CeSn3 (space group Pm-3m) was studied in MS2 (remark: in its own antiferromagnetic order), where its magnetic moment per atom equals 0.00 μ_B/atom.